Computed values

compound	symmetry	case	functional	average Mössbauer isomer shift (IS) referenced to InSb [mm/s]
tetragonal AgSrSb₂	#129	121Sb Mössbauer spectrum	r2SCAN+rVV10	-0.68